Simulation summary

tetragonal Ni5AsTe2 (space group No. 139), freestanding sheet, 1-layer by r2SCAN+D3(BJ) => cleavage energy Ecl 0.59 J m⁻²
monoclinic Mo2SeS3 (space group No. 6), freestanding sheet, N = 2 layers by r2SCAN+D3(BJ) => cleavage energy Ecl 0.47 J m⁻²
orthorhombic Pb5SnSe6 (space group No. 38), freestanding sheet, N = 2 layers by rev-vdW-DF2 => cleavage energy Ecl 0.47 J m⁻²
monoclinic HfTa2SnSe8 (space group No. 10), freestanding sheet, N = 2 layers by r2SCAN+D3(BJ) => cleavage energy Ecl 0.38 J m⁻²
trigonal PbZnSeTe (space group No. 156), freestanding sheet, 1-layer by r2SCAN+D3(BJ) => cleavage energy Ecl 0.34 J m⁻²
SiTe (space group Cmc21), sheet, 2 layers by r2SCAN+D3(BJ) => cleavage energy Ecl 0.31 J m⁻²
monoclinic TiMo2S3Se3 (space group No. 8), freestanding sheet, 1-layer by r2SCAN+D3(BJ) => cleavage energy Ecl 0.46 J m⁻²
monoclinic TlHCl2 (space group No. 11), freestanding sheet, N = 2 layers by SCAN+rVV10 => cleavage energy Ecl 0.12 J m⁻²